Al2Ga3In3As8 (P3m1), +1.2% (0001) biaxial strain by GFN1-xTB (tight binding) -> atomic volume 24.5 A^3/atom
wolframite-type ScTaO4 (P2/c), -1.5% uniaxial strain along [100], other dimensions held by PET-OMat-S (machine-learned potential) -> elastic strain energy 2.256 meV/atom, uniaxial stress (+ tensile, − compressive) -4.028 GPa
InGa4AlN6 (P3m1) by MACE-MPA-0 (machine-learned potential) -> formation energy from the elements -0.55 eV atom⁻¹
Si5Ge3 (P-43m) by DFT-PBEsol -> atomic volume 21.1 A^3/atom
MoNbSSe3 (P3m1) by rev-vdW-DF2 (remark: doubtful: it includes the strain energy of another functional's geometry) -> formation energy from the elements -0.83 eV atom⁻¹
Pb6SeS5 (C2/m), -0.75% biaxial strain in the (010) plane by DFT (LDA) -> atomic volume 24.7 A^3/atom
antifluorite PbMg2 by DFT-PBE -> bulk modulus B_0 33 GPa; vs lab value: bulk modulus 38.6 GPa (Voigt average from measured stiffnesses)
BP (P-6m2), under biaxial strain of +2% in the (0001) plane, other dimensions fixed by LDA (VWN) (remark: doubtful) -> harmonic mean of the directional hole effective masses 0.329 m_e